Calculated properties

| Crystal | System | Functional | Remark | Result |
|---|---|---|---|---|
| a Ga dangling bond (backed by three N) with added Cl near the interface of SiO2 on the polar faces of GaN | 0.6 Å into the GaN from interface 1, the Ga face, (0001), of GaN against SiO2 | HSE | one site in one model; the site was built around H, so may be tight; a lower structure may be missing; the passivant doesn't stay bonded at the defect; the defect moves or rebonds away from this site; not checked against measurements | binding energy with respect to atomic Cl (positive = exothermic binding), q = 0 → 0 3.75 eV; binding energy with respect to atomic Cl (positive = exothermic binding), q = -1 → -1 3.79 eV; energy gain upon attaching an isolated chlorine atom with the electron chemical potential at the VBM of GaN 0.82 eV; Cl binding energy E_b (free-atom reference, positive if bound, E_F at GaN midgap) 2.43 eV; energy cost of removing the bound Cl as a free atom with E_F at the conduction band edge of GaN 3.75 eV |
| near-interface Ge DB (three Ge back bonds) with extra Cl in GeO2/Ge(001) | distance from interface 2 into the Ge: 1.5 Å | r²SCAN | one site in one model; the site was built around H, so may be tight; a lower structure may be missing; not checked against measurements | binding energy with respect to atomic Cl (positive = exothermic binding), q = 0 → 0 2.80 eV; Cl detachment energy to a free atom (electron chemical potential at the Ge valence band top, positive if bound) 2.63 eV; chlorine binding energy referenced to the free atom for a Fermi level in the middle of the germanium band gap (positive when bound) 2.50 eV; E_bind (isolated Cl atom reference, E_F = E_CBM(Ge), > 0 if bound) 2.37 eV |
| a Ge dangling bond (backed by two Si and one Ge) with added Cl near the interface of SiO2 on relaxed Si0.25Ge0.75(001) | 0.9 Å into the Si0.25Ge0.75 from interface 1 | HISS | one site in one model; the site was built around H, so may be tight; a lower structure may be missing; not checked against measurements | binding energy with respect to atomic Cl (positive = exothermic binding), q = 0 → 0 3.47 eV; energy gain upon attaching an isolated chlorine atom with the electron chemical potential at the VBM of Si0.25Ge0.75 3.47 eV; Cl binding energy E_b (free-atom reference, positive if bound, E_F at Si0.25Ge0.75 midgap) 3.41 eV; energy cost of removing the bound Cl as a free atom with E_F at the conduction band edge of Si0.25Ge0.75 2.85 eV |
| V_As + Cl near the Al2O3/In0.5Ga0.5As(001) interface with cation termination | 2.0 Å into In0.5Ga0.5As from interface 1 (cation-terminated top (001) face of In0.5Ga0.5As, in contact with Al2O3) | HISS | one site in one model; includes a wider rearrangement of the stack; not checked against measurements | binding energy with respect to atomic Cl (positive = exothermic binding), q = +1 → +1 2.74 eV; binding energy with respect to atomic Cl (positive = exothermic binding), q = 0 → 0 3.08 eV; energy gain upon attaching an isolated chlorine atom with the electron chemical potential at the VBM of In0.5Ga0.5As 3.79 eV; Cl binding energy E_b (free-atom reference, positive if bound, E_F at In0.5Ga0.5As midgap) 3.37 eV; energy cost of removing the bound Cl as a free atom with E_F at the conduction band edge of In0.5Ga0.5As 2.98 eV |